Computed values

Formula, Case, Theory, Remark, Nuclear quadrupole coupling constant C_Q of ¹⁷O [MHz]
amorphous InGaZnO₄, "O atom (bonded to 1 In, 1 Ga and 1 Zn; 2.95 Å from the defect) at an O vacancy (charge 0; the missing O was bonded to 3 In and 1 Ga; nearest metals In at 1.8 Å, In at 2.0 Å, In at 2.2 Å, Ga at 2.4 Å and Ga at 3.3 Å)", HSE06 on r2SCAN geometries, such values missed their lab check; a learned potential made the glass, 3.28